Calculated properties

Formula & Symmetry & Method & Mean distance from Ni to its 12 nearest neighbours [Å] \\
\hline
Co8Ni3 & C2/m & DFT-r2SCAN & 2.471 \\